Calculated properties

1. Cu₃AuZn (#15): r2SCAN unit-cell parameter a 4.555 Å, b-axis lattice constant 13.31 Å, unit-cell parameter c 4.579 Å, volumetric mass density 11.44 g cm⁻³, avg. NN distance r_NN 2.595 Å, cell angle beta (conventional cell) 108.7 degrees
2. Hf3SiO (Cmcm): r2SCAN atomic volume 15.7 Å³/atom
3. CaAgTe2 (P4/mmm): r2SCAN D(E) averaged from about 0.2 eV below to about 0.2 eV above E_F 0.497 states/eV per atom, mean Fermi velocity ⟨v_F⟩ 5.146 10⁵ m/s
4. Ti₂Fe₇ (#69): PET-OMat-S (machine-learned potential) lowest ω_opt(Γ) (< 0 if imaginary) 80.79 cm-1